Simulation summary

Cu₆CaO₈ [Fm3̄m, cubic], (111) surface plane / r2SCAN / adsorption energy of H2O by r2SCAN: -0.58 eV
BaSr2(O2)3 [C2/m] / r2SCAN / hole self-trapping energy: 1.04 eV / depth of the self-trapped hole's level: 2.43 eV
In₄ScLuO₄ [R3̄m, rhombohedral] / r2SCAN / net moment: 0.00 μB per atom
PtSc₂Ge₆ [Cmmm, orthorhombic], (151) surface plane / r2SCAN / surface energy: 1.04 J/m²